{"compound": "zinc-blende GaP", "space_group": "F-43m", "system": "vacancy of Ga, charge -2, spin 1/2, about C3v symmetry, nucleus: P with 3 Ga at 2.32 to 2.34 Å, 3.64 Å from the atom with the most spin, mean of 3 alike", "method": "hybrid DFT (HSE06)", "remark": "the isotropic part lacks core polarization", "isotropic ³¹P hyperfine coupling constant [MHz]": 67.5, "³¹P dipolar HFC A_dip (A∥ = A_iso + 2A_dip) [MHz]": 10.4}